Computed values

With DD-r²SCAN + one-dimensional multiphonon theory with HSE06 coupling, we obtain for the V<sub>Hf</sub> defect in m-hafnium(IV) oxide (μ<sub>tot</sub>(q = -1) = 1 μB, μ<sub>tot</sub>(q = -2) = 0 μB, q = -1 in a metastable atomic configuration) (remark: one charge is never the lowest (negative U); the host also self-traps holes; from an extrapolated curve; near or past the s-wave limit, so it only shows fast capture; depends on where the coupling is taken; such values missed their lab check badly, and real capture can be far faster) a direct multiphonon hole capture cross-section at room temperature, charge state -2 of 1.6e-14 cm².